First-principles data

| Formula | System | Theory | Remark | Result |
|---|---|---|---|---|
| bare m-HfO<sub>2</sub>(001) surface | C atom (bonded to 2 H, C and Ga; one of 2 alike) of intact adsorbed GaEt3, adsorbate coverage of 0.95 per nm² | r2SCAN+rVV10 | the surface is metastable, as it has a lower form | shortest bond length C-H 1.09 Å; longest bond length C-H 1.10 Å; bond length C-C 1.53 Å; bond length C-Ga 1.98 Å; height above the adsorbate-free surface's top heavy atom 2.3 Å |
| bare (0001)-oriented β-Si<sub>3</sub>N<sub>4</sub> surface | C atom (bonded to 3 H and Pt; C-Pt 1.99 Å) of intact adsorbed Pt(MeCp)Me3, adsorbate coverage of 0.67 per nm² | r2SCAN+rVV10 | the surface is metastable, as it has a lower form; partly dissociated, with a bond stretched by over 18%; at best metastable, as a reacted form is lower | shortest bond length C-H 1.09 Å; longest bond length C-H 1.11 Å; height above the adsorbate-free surface's top heavy atom 1.6 Å |
| dried amorphous SiO2, with strained, exposed Si and 1.4 free OH per nm² | C atom (bonded to 3 H and N; one of 8 alike) of intact adsorbed Zr(NMe2)4, coverage 0.69 per nm² | r2SCAN+rVV10 | one small patch, and a learned potential made the glass; the surface is metastable, as it has a lower form | shortest bond length C-H 1.09 Å; longest bond length C-H 1.10 Å; bond length C-N 1.46 Å; height above the adsorbate-free surface's top heavy atom 1.9 Å |
| O-precovered Ru(0001) (0.25 ML, hcp sites, 2×2) | C atom (bonded to 3 H and Pt; C-Pt 2.14 Å) of intact adsorbed Pt(MeCp)Me3, adsorbate coverage of 0.99 per nm² | r2SCAN+rVV10 | partly dissociated, with a bond stretched by over 18% | shortest bond length C-H 1.09 Å; longest bond length C-H 1.14 Å; height above the adsorbate-free surface's top heavy atom 1.4 Å |